DFT results

monoclinic Rb<sub>2</sub>In<sub>2</sub>As<sub>2</sub>O [C2/m], (010) surface plane, 8.6 Å thick film
functional: DFT-HSE06
ionization potential: 4.29 eV

tetragonal BeCu<sub>2</sub>I<sub>4</sub> [I-42m], (101) surface plane, 15.8 Å thick film
functional: HISS+SOC
ionization potential: 6.37 eV